HSE06 run on monoclinic InGaZnO4 (P2/m), defect pair of a substitutional tin impurity at the gallium site and a gallium-site vacancy, ordered-cation model, N↑ − N↓ equivalent to 1 μB at q = +1 and 2 μB at q = 0, q = +1 not in its lowest-energy configuration but a metastable one (remark: may be a broken-symmetry spin state; one charge is never the lowest (negative U); the spin is unsure; such energies were too low in their lab check) finished: vertical optical emission energy, conduction band to defect, charge +1 before capture = 1.39 eV, E_opt (vertical), hole photoionization to the valence band from charge +1 = 1.63 eV
DD-r2SCAN run on monoclinic HfO2, defect pair of a substitutional tungsten impurity at the hafnium site and a hydrogen interstitial, net magnetization 0 μB (q = +3), 1 μB (q = +2) (remark: the pair isn't bound at some charges; such values missed their lab check) finished: vertical optical emission energy, conduction band to defect, charge +3 before capture = 2.66 eV, E_opt (vertical), electron photoionization to the conduction band from charge +2 = 4.57 eV
HISS run on α-Ge, defect pair of substitutional sulfur and a lattice vacancy, net magnetization 0 μB (q = 0), 1 μB (q = -1) (remark: the spin is unsure; such values missed their lab check) finished: vertical optical emission energy, conduction band to defect, charge 0 before capture = 0.53 eV, E_opt (vertical), electron photoionization to the conduction band from charge -1 = 0.76 eV, vertical emission energy for radiative hole capture at charge state -1 = 0.30 eV, E_opt (vertical), hole photoionization to the valence band from charge 0 = 0.53 eV
r²SCAN run on zinc-blende ZnS (F-43m), substitutional lead impurity at the zinc site, net magnetization 0 μB (q = +2), 1 μB (q = +1) (remark: such energies were too low in their lab check) finished: vertical optical emission energy, conduction band to defect, charge +2 before capture = 2.09 eV, E_opt (vertical), hole photoionization to the valence band from charge +2 = 0.62 eV
DD-r2SCAN run on 4H-SiC, defect pair of a substitutional germanium impurity at the silicon site and a substitutional sulfur impurity at the carbon site, hexagonal-site C plus hexagonal-site Si, spin moment 1 μB at q = +1, 0 μB at q = 0 (remark: the pair isn't bound at some charges; such values missed their lab check) finished: vertical optical emission energy, conduction band to defect, charge +1 before capture = 0.15 eV, E_opt (vertical), electron photoionization to the conduction band from charge 0 = 1.16 eV, vertical emission energy for radiative hole capture at charge state 0 = 2.34 eV, E_opt (vertical), hole photoionization to the valence band from charge +1 = 3.35 eV
HISS run on zircon-type HfSiO4, substitutional manganese impurity at the hafnium site, net magnetization 5 μB (q = +2), 4 μB (q = +1) (remark: the spin is unsure; such values missed their lab check) finished: vertical optical emission energy, conduction band to defect, charge +2 before capture = 5.56 eV, E_opt (vertical), hole photoionization to the valence band from charge +2 = 2.65 eV
HSE06 run on rutile TiO2 (P42/mnm), substitutional cobalt impurity at the titanium site, net magnetization 3 μB (q = +2), 2 μB (q = +1) (remark: the same atoms are lower as another defect; one charge is never the lowest (negative U); depends on the cell's size; such energies were too low in their lab check) finished: vertical optical emission energy, conduction band to defect, charge +2 before capture = 1.77 eV
HSE06 run on diamond cubic Si (Fd-3m), defect pair of substitutional tin and substitutional zinc, net magnetization 1 μB (q = -1), 0 μB (q = -2) (remark: such energies were too low in their lab check) finished: vertical optical emission energy, conduction band to defect, charge -1 before capture = 0.05 eV, E_opt (vertical), electron photoionization to the conduction band from charge -2 = 0.33 eV, vertical emission energy for radiative hole capture at charge state -2 = 0.80 eV, E_opt (vertical), hole photoionization to the valence band from charge -1 = 1.08 eV
r²SCAN run on cubic C (Fd-3m), substitutional tungsten, net magnetization 2 μB (q = 0), 1 μB (q = -1) (remark: such energies were too low in their lab check) finished: vertical optical emission energy, conduction band to defect, charge 0 before capture = 0.59 eV, E_opt (vertical), electron photoionization to the conduction band from charge -1 = 0.65 eV, vertical emission energy for radiative hole capture at charge state -1 = 3.71 eV, E_opt (vertical), hole photoionization to the valence band from charge 0 = 3.76 eV
r²SCAN run on hexagonal La2O3 (P-3m1), substitutional nickel impurity at the lanthanum site, net magnetization 6 μB (q = +3), 5 μB (q = +2) (remark: the same atoms are lower as another defect; the spin is unsure; one charge would lose its carrier to a band; such energies were too low in their lab check) finished: vertical optical emission energy, conduction band to defect, charge +3 before capture = 3.65 eV
HSE06 run on alpha-Al2O3, iron interstitial, net magnetization 3 μB (q = +1), 2 μB (q = 0) (remark: such energies were too low in their lab check) finished: vertical optical emission energy, conduction band to defect, charge +1 before capture = 0.16 eV, E_opt (vertical), electron photoionization to the conduction band from charge 0 = 2.63 eV, vertical emission energy for radiative hole capture at charge state 0 = 5.49 eV, E_opt (vertical), hole photoionization to the valence band from charge +1 = 7.95 eV
HISS run on monoclinic ZrO2 (P21/c), interstitial C, net spin 1 μB at charge +3 and 0 μB at charge +2, in a metastable form at charge +2 (remark: one charge is never the lowest (negative U); the host also self-traps holes; such values missed their lab check) finished: vertical emission energy for radiative hole capture at charge state +2 = 1.21 eV, E_opt (vertical), hole photoionization to the valence band from charge +3 = 5.09 eV